First-principles data

crystal  space group  case  method  remark  result  lab value
Sb₂Te₃ (diantimony tritelluride)  R-3m, no. 166  -  HSE06 hybrid DFT  -  theoretical layer band gap 1.10 eV  -
RbH₂PO₃ (rubidium dihydrogen phosphite)  P2₁/c, no. 14  (011) slab, H-terminated, with H₂O₄ beneath  r2SCAN meta-GGA  -  filled surface states above valence top 0.55 eV; tensile surface stress averaged over directions 0.1 N/m  -
beta-gallium sesquioxide  -  Zr–F defect pair (ZrGa–FO)  HSE06 hybrid DFT  -  binding energy (positive if they attract) (F_O(+1) + Zr_Ga(+1) → F_O–Zr_Ga(+2)) -0.60 eV  -
chalcostibite-type copper antimony diselenide  -  (100) slab, terminated by 2 Se, with Sb beneath, from the bulk band edges  HSE06 hybrid DFT  -  ionization potential 5.39 eV  CuSbSe2 (Pnma): ionisation energy 4.88 eV (hydrazine solution-processed film)
ordered W₀.₅Mo₀.₅O₃  Amm2, no. 38  F substitutional on O (FO), Wyckoff position 4d (0, 0.25, 0.8), growth conditions most favorable for the defect  r2SCAN with HSE06 band edges  further charges may be stable  formation energy with Fermi level in mid gap -0.96 eV  -
MgW₂O₆  Pmn2₁, no. 31  (210) slab, O-terminated, with O and W₂O beneath  r2SCAN+U  -  outer atoms move out from slab middle (O) 0.81 Å  -
antifluorite diberyllium carbide  -  Ga substitutional on Be (GaBe)  r2SCAN with HSE06 band edges  -  transition level above valence band (+1/0) 1.89 eV; transition level below conduction band (+1/0) 0.02 eV  -
rhombohedral lanthanum cobalt manganese oxide  -  (11-20) slab, O-terminated, with O and O beneath  r2SCAN+U  -  moment within spheres of topmost atoms (Mn) 2.67 μB; moment within spheres of topmost atoms (Co) 2.47 μB  -
InGaN2  I-42d  (101) surface, ending in half a plane of N over In, from the bulk band edges  r2SCAN meta-GGA  -  electron affinity 3.91 eV  -
Ba₅Sr₄In₄  I4/m, no. 87  (100) slab, terminated by half a plane of Ba, with BaSrIn beneath  r2SCAN meta-GGA  -  work function 2.39 eV  -
AgCd₂InS₄  I-42m, no. 121  Sn substitutional on In (SnIn), at the chemical potential limit most favorable to the defect  r2SCAN+rVV10 with HSE06 band edges  further charges may be stable  formation energy with Fermi level in mid gap 0.26 eV  -
PaHfSe4  C2/m  -  r2SCAN+rVV10  -  sizes of spin moments (with spin-orbit coupling, Pa) 0.80 μB  -
skutterudite iridium triphosphide  Im-3, no. 204  S substitutional on P (SP)  r2SCAN with HSE06 band edges  -  unpaired electrons (charge 0) 1; unpaired electrons (charge -1) 0.00  -
CuMg₂GaSe₄  I-42m, no. 121  H interstitial (Hᵢ)  r2SCAN with HSE06 band edges  further charges may be stable  transition level above valence band (+1/-1) 1.34 eV; transition level below conduction band (+1/-1) 0.87 eV  -
C₂₈H₂₀Br₂HgN₈O₂  P-1, no. 2  H vacancy (VH), site multiplicity 2, Wyckoff letter i, coordinates 0.21, 0.16, 0.21  r2SCAN+rVV10 with HSE06 band edges  -  unpaired electrons (charge +1) 0.00; unpaired electrons (charge 0) 1; unpaired electrons (charge -1) 0.00  -
2H-moly disulfide  -  O interstitial (Oᵢ), at the chemical potential limit most favorable to the defect  r2SCAN+rVV10 with HSE06 band edges  further charges may be stable  formation energy with Fermi level at valence band top (charge 0) 1.57 eV  -
wurtz-stannite Cu₂CdSiSe₄  -  (010) slab, terminated by 2 Se, with 2 Cu beneath  r2SCAN meta-GGA  -  tensile surface stress averaged over directions 0.3 N/m  -
Ag₂In₂TeSe₃  C2, no. 5  Sn substitutional on In (SnIn), at the chemical potential limit most favorable to the defect  r2SCAN+rVV10 with HSE06 band edges  -  formation energy with Fermi level in mid gap 0.34 eV  -
diamond (carbon)  -  substitutional Te atom (TeC)  r2SCAN with HSE06 band edges  -  transition level above valence band (+2/+1) 3.12 eV; transition level below conduction band (+2/+1) 2.19 eV; transition level above valence band (+1/0) 4.06 eV; transition level below conduction band (+1/0) 1.25 eV; transition level above valence band (0/-1) 5.12 eV; transition level below conduction band (0/-1) 0.18 eV  -
TiO₂ (titanium(IV) oxide)  -  Caᵢ diffusion, rutile, q = +2  HSE06 hybrid DFT  The test that the top is a first-order saddle didn't settle; In earlier runs, with structures that HSE06 relaxed itself, its barrier was 1.40 eV, so r2SCAN's may not suit this or the later methods; this method missed its lab check  migration barrier (along [0 0 1]) 1.30 eV  -
hexagonal boron nitride  -  nitrogen–boron divacancy (VN–VB)  HSE06 hybrid DFT  the host may rearrange around v_B–v_N(+2); shallow levels aren't counted  highest stable charge 2 e  -
wolframite-type GaTaO4  P2/c  (010) surface, ending in 2 O over Ga, from the bulk band edges  r2SCAN meta-GGA  -  electron affinity 3.65 eV  -
BaPd₂S₄  P2₁/m, no. 11  S vacancy (VS), 2e site (0.8, 0.25, 0.51)  r2SCAN with HSE06 band edges  -  zero phonon line (electron capture at charge +1) 1.24 eV; relaxation energy (electron capture at charge +1) 0.43 eV; mean phonon energy (electron capture at charge +1) 19 meV; lower bound on the Huang Rhys factor (electron capture at charge +1) 22.5; classical barrier to nonradiative capture (electron capture at charge +1) 0.38 eV; emission peak if radiative (electron capture at charge +1) 0.81 eV  -
LaMgPd2Ge2  P-3m1  (10-10) surface, ending in half a plane of LaMg over PdGe  r2SCAN meta-GGA  -  work function 3.14 eV  -
CuMgZnF₆  P4₂nm, no. 102  (100) slab, terminated by 3 F, with CuMgZn beneath, from the bulk band edges  r2SCAN meta-GGA  -  ionization potential 7.28 eV  -
YZnAsO  P4/nmm, no. 129  (101) slab, As-terminated, with ZnO beneath  r2SCAN meta-GGA  -  outer atoms move out from slab middle (As) 0.14 Å  -
27R-carborundum  R3m, no. 160  B substitutional on C (BC), 3a (0, 0, 0.03), allowed μ_i giving the lowest defect ΔH_f  r2SCAN with HSE06 band edges  -  formation energy with Fermi level in mid gap 1.51 eV  -
Sr₂AgAuO₄  C2/m, no. 12  (010) slab, O-terminated, with 2 Sr beneath, from the bulk band edges  HSE06 hybrid DFT  -  ionization potential 4.18 eV  -
Cr2As  P-62m  dilute Mn solute  r2SCAN meta-GGA  it replaces Cr; with a chemical potential of 0.0 eV for the replaced atom  heat of solution from its element -0.36 eV  -
ordered AlSb₀.₁₂₅As₀.₈₇₅  F-43m, no. 216  C substitutional on As (CAs), on the 24g position, fractional coordinates 0.5, 0.25, 0.25  HSE06 hybrid DFT  -  transition level above valence band (0/-1) 0.08 eV; transition level below conduction band (0/-1) 1.61 eV  -
HfI4  C2/c  Te on I's site, site 8f at 0.17 0.12 0.37  r2SCAN+rVV10 with HSE06 band edges  -  emission width at 300 K (electron capture at charge 0) 0.40 eV  -
hexagonal Sb2Te  P-3m1  dilute Ge solute  r2SCAN+rVV10  it replaces Sb; with a chemical potential of 0.0 eV for the replaced atom  heat of solution from its element -0.11 eV  -